First-principles data

Q: What does r2SCAN give for rock-salt magnesium selenide (spin polarisation off)?
A: The crystal density is 4.19 g/cm^3 and the E_coh is 3.58 eV atom⁻¹.
Measurements on MgSe (phase not stated) find a cohesive energy of 662 kJ/mol (heats of formation). Measurements on MgSe (rock salt, Fm-3m) find a density of 4.21 g/cm³.

Q: What does r2SCAN give for Cu5InO4 (space group P-3m1)?
A: The crystal density is 6.59 g/cm^3, the E_compound − E_competing phases is 243 meV per atom, the E_coh is 3.93 eV atom⁻¹ and the Fermi-level density of states is 0.32 per eV per atom.

Q: What does r2SCAN give for SrAcFe3O7 (space group P21)?
A: The crystal density is 5.48 g/cm^3, the E_compound − E_competing phases is 26 meV per atom and the E_coh is 5.67 eV atom⁻¹.

Task: estimate the r2SCAN result for Mn22GaB6 (space group F-43m).
Answer: crystal density 6.86 g/cm^3, E_compound − E_competing phases 72 meV per atom, E_coh 3.97 eV atom⁻¹ and Fermi-level density of states 0.51 per eV per atom

Task: estimate the r2SCAN result for ScAsO4 (scandium arsenate) (space group P2/c).
Answer: crystal density 4.94 g/cm^3, E_compound − E_competing phases 92 meV per atom and E_coh 5.42 eV atom⁻¹

Q: What does r2SCAN give for LaIn3O6 (space group P2_12_12_1)?
A: The crystal density is 7.00 g/cm^3, the E_compound − E_competing phases is 24 meV per atom and the E_coh is 5.12 eV atom⁻¹.

Task: estimate the r2SCAN result for SrMg4O5 (space group P21/m).
Answer: crystal density 3.78 g/cm^3, E_compound − E_competing phases 99 meV per atom and E_coh 5.16 eV atom⁻¹

Task: estimate the r2SCAN+rVV10 result for AgGaSnO2 (space group P-1).
Answer: crystal density 7.43 g/cm^3, E_compound − E_competing phases 64 meV per atom, E_coh 4.38 eV atom⁻¹ and Fermi-level density of states 0.10 per eV per atom

Q: What does r2SCAN+D4 give for La4SbO4I (space group C2/m)?
A: The crystal density is 6.39 g/cm^3.

Task: estimate the r2SCAN result for Sc2B3N5 (space group P2_1).
Answer: crystal density 3.30 g/cm^3, E_compound − E_competing phases 49 meV per atom and E_coh 6.71 eV atom⁻¹

Task: estimate the r2SCAN+U result for CaFeSn(PO4)3 (space group R3c).
Answer: crystal density 3.50 g/cm^3 and E_compound − E_competing phases -1 meV per atom

Q: What does r2SCAN give for Mg2Sc2O5 (space group Pbam)?
A: The crystal density is 3.78 g/cm^3, the E_compound − E_competing phases is 103 meV per atom and the E_coh is 6.22 eV atom⁻¹.

Q: What does r2SCAN give for CuFeVO5 (space group C2/c)?
A: The crystal density is 4.46 g/cm^3, the E_compound − E_competing phases is 37 meV per atom and the E_coh is 5.22 eV atom⁻¹.

Task: estimate the r2SCAN result for W7Ge3 (space group P42/m).
Answer: crystal density 16.18 g/cm^3, E_compound − E_competing phases 294 meV per atom, E_coh 6.45 eV atom⁻¹ and Fermi-level density of states 0.49 per eV per atom

Task: estimate the r2SCAN+U result for Tl2NiGeO5 (space group P-1).
Answer: crystal density 7.98 g/cm^3 and E_compound − E_competing phases 64 meV per atom

Q: What does r2SCAN give for Sr8ScAl3Ru4O24 (space group Pm-3m)?
A: The crystal density is 5.71 g/cm^3, the E_compound − E_competing phases is 15 meV per atom and the E_coh is 5.70 eV atom⁻¹.

Q: What does r2SCAN give for Ru2Cu4Si (space group R-3m)?
A: The crystal density is 9.17 g/cm^3, the E_compound − E_competing phases is 199 meV per atom, the E_coh is 4.68 eV atom⁻¹ and the Fermi-level density of states is 0.54 per eV per atom.

Task: estimate the r2SCAN+rVV10 result for ScIrSbTe5 (space group C2/m).
Answer: crystal density 7.31 g/cm^3, E_compound − E_competing phases 59 meV per atom, E_coh 3.97 eV atom⁻¹ and Fermi-level density of states 0.21 per eV per atom

Task: estimate the r2SCAN result for Ga2TiO4 (space group P2/m).
Answer: crystal density 4.62 g/cm^3 and E_coh 5.52 eV atom⁻¹

Task: estimate the r2SCAN result for Mn2TiGa (space group Fm-3m).
Answer: crystal density 6.63 g/cm^3, E_compound − E_competing phases 15 meV per atom, E_coh 3.77 eV atom⁻¹ and Fermi-level density of states 0.69 per eV per atom

Task: estimate the r2SCAN+U result for Mg4Ni2RuO8 (space group Pmmn).
Answer: crystal density 4.92 g/cm^3 and E_compound − E_competing phases 56 meV per atom

Q: What does r2SCAN give for ZrWO4 (space group C2/m)?
A: The crystal density is 8.08 g/cm^3, the E_compound − E_competing phases is 139 meV per atom and the E_coh is 6.95 eV atom⁻¹.

Q: What does r2SCAN give for CoPd3 (space group P-6m2)?
A: The crystal density is 11.13 g/cm^3, the E_compound − E_competing phases is 39 meV per atom, the E_coh is 4.24 eV atom⁻¹ and the Fermi-level density of states is 1.01 per eV per atom.

Task: estimate the r2SCAN result for Ti4FeC5 (space group I4/m).
Answer: crystal density 5.19 g/cm^3, E_compound − E_competing phases 186 meV per atom, E_coh 6.75 eV atom⁻¹ and Fermi-level density of states 0.26 per eV per atom